* amorphous InGaZnO4 of low density (4.75 g/cm³), In atom (bonded to 5 O; 3.92 Å from the defect) at an O vacancy holding one H (charge -1; as H on metal; the missing O was bonded to 2 In and 1 Ga; nearest metals Ga at 1.9 Å, In at 2.0 Å, In at 3.1 Å, Zn at 3.1 Å and In at 3.8 Å): HSE06 on r²SCAN geometries (remark: such values missed their lab check, which had only other elements; a learned potential made the glass; it may ionize in a larger cell; metals trap two of the electrons, and in HSE06 such forms are almost never as stable as charge +1) ¹¹⁵In NQCC (C_Q) 213 MHz